Calculations on the (110) surface plane of orthorhombic YZr₂Ga (#63) (4.2 Å film) with SCAN+rVV10 yield a work function Φ of 3.1 eV. With LDA, we obtain for cubic ordered Ta₀.₇₅Nb₀.₂₅C (#221) (remark: doubtful: it includes the strain energy of another functional's geometry) a formation energy per atom of -0.7 eV/atom. With HSE12s, we obtain for the (010) surface plane of orthorhombic LaCo₂Zn₅ (#71) (7.2 Å film) a work function Φ of 3.9 eV. With r2SCAN, we obtain for Zr replacing Ti (Zr(Ti)) in ReO3-type TiF₃ (1 in 8) (remark: doubtful: the run may have ended in a false, metastable or unconverged electronic or spin state) a mean density of states in a window of roughly ±0.4 eV centred on EF of 0.497 states/eV per atom and a spin polarization near EF of 99.95 %.